Computed values

formula, space group, system, theory, theoretical energy band gap [eV]
Mg₄Sn₃, Immm, "(100)-oriented surface, d_slab = 8.1 Å", HSEsol, 0.00
Hf₃Ni₂Si₄, C2/m, "(110)-oriented surface, d_slab = 10.7 Å", HISS+SOC, 0.00
Sc₃Ru₂Au, P4/mmm, "(110)-oriented surface, d_slab = 9.2 Å", DFT-HSE06, 0.00
SrLa₅Au₆, Cmmm, -, DFT-HSE06, 0.00
SrBiBS₄, C2/m, "(110)-oriented surface, d_slab = 11.2 Å", DFT-HSE06, 2.86
ordered Ga₀.₂Al₀.₈As₀.₂Sb₀.₈, Imm2, "(100)-oriented surface, d_slab = 8.6 Å", DFT-HSE06, 1.40
CaSn₂, R-3m, "(11-20)-oriented surface, d_slab = 11.1 Å", DFT-r2SCAN, 0.00
ordered Ga₀.₇₅Al₀.₂₅P₀.₅Sb₀.₅, R3m, "(11-20)-oriented surface, d_slab = 10.2 Å", DFT-HSE06, 1.11
CsHg₂GaTe₄, I222, "(001)-oriented surface, d_slab = 9.4 Å", DFT-HSE06, 2.44
Pd4Al, P213, "(001) surface, 9.9 Å film", DFT-HSE06, 0.00
FePd₂Cu, I4/mmm, "(100)-oriented surface, d_slab = 3.9 Å", HISS, 0.00
MoNi₂, Cmcm, "(001)-oriented surface, d_slab = 6.2 Å", DFT-r2SCAN, 0.00